[DFT-r2SCAN] W segregated at the Σ5 (310)[001] symmetric tilt grain boundary in fcc Cu, solute on the Cu site 1.6 Å away from the interface plane, boundary area of 0.81 nm² per solute atom (remark: this method missed its lab check): E_seg vs. substitutional solute in bulk Cu (E_seg < 0: segregation favored) = -0.22 eV